{"formula": "Al3InPAsSb2", "sg": "Amm2", "xc": "r2SCAN+D3(BJ)", "lowest zone-centre optic mode frequency (negative when imaginary) [cm^-1]": 54.51}
{"formula": "barium zirconate", "sg": "I4/mcm", "case": "sheared by +1.5% between the [110] and [001] axes", "xc": "PBEsol", "lowest zone-centre optic mode frequency (negative when imaginary) [cm^-1]": 29.12, "⟨ε_∞⟩": 4.944, "directionally averaged long-wavelength refractive index": 2.224, "lab value": "unstrained BaZrO3 (Pm-3m): electronic permittivity 4"}
{"formula": "MgZn3S2Te2", "sg": "Amm2", "xc": "HISS", "CBM effective mass [m0]": 0.21}
{"formula": "Pt8B3C", "sg": "P422", "case": "in the Fe8B3C lattice", "xc": "r2SCAN", "electronic DOS in a window of about ±0.4 eV centered on the Fermi energy [states/eV per atom]": 0.341}
{"formula": "Tl3NbO4", "sg": "Imm2", "xc": "PBEsol", "lowest zone-centre optic mode frequency (negative when imaginary) [cm^-1]": 20.40, "⟨ε_∞⟩": 5.284, "directionally averaged long-wavelength refractive index": 2.299}
{"formula": "CClN", "sg": "Pmmn", "case": "at a pressure of 6 GPa", "xc": "rVV10", "lowest zone-centre optic mode frequency (negative when imaginary) [cm^-1]": 111.7}
{"formula": "TaAl", "sg": "Cmcm", "xc": "PET-OMAD-S (machine-learned potential)", "volume [Å^3/atom]": 16.3}
{"formula": "CaCu3Si", "sg": "I4mm", "case": "on the lattice of CaPt3Si", "xc": "HSE06", "electronic DOS in a window of about ±0.2 eV centered on the Fermi energy [states/eV per atom]": 0.376}
{"formula": "Ca6ZrSe8", "sg": "Fm-3m", "case": "(111) in-plane biaxial strain of +2.4%, no out-of-plane cell relaxation", "xc": "r2SCAN", "lowest zone-centre optic mode frequency (negative when imaginary) [cm^-1]": 77.23, "⟨ε_∞⟩": 5.213, "directionally averaged long-wavelength refractive index": 2.283, "n_e − n_o": -0.005}
{"formula": "SnSi6C", "sg": "P-42m", "case": "(001) biaxial strain, ε = -1.2%", "xc": "MACE-MPA-0 (machine-learned potential)", "volume [Å^3/atom]": 18.6}
{"formula": "NaSrSb", "sg": "F-43m", "xc": "PBEsol", "⟨ε_∞⟩": 6.785, "directionally averaged long-wavelength refractive index": 2.605, "n_e − n_o": 0.000}
{"formula": "Pb4C3Ge", "sg": "I-42m", "xc": "TPSS", "remark": "doubtful: it includes the strain energy of another functional's geometry", "ΔH_f [eV atom⁻¹]": 1.24}
{"formula": "CaMg5Se6", "sg": "C2/m", "xc": "PBEsol", "static ε_r": 17.5}
{"formula": "Ca4SiGe", "sg": "R-3m", "xc": "r2SCAN", "theoretical VBM–CBM gap [eV]": 0.79}
{"formula": "Y3GaSe2", "sg": "C2/m", "xc": "PBEsol", "electronic DOS in a window of about ±0.4 eV centered on the Fermi energy [states/eV per atom]": 0.276}
{"formula": "RbAsF4", "sg": "C2", "xc": "PBEsol", "⟨ε_∞⟩": 2.204, "directionally averaged long-wavelength refractive index": 1.484}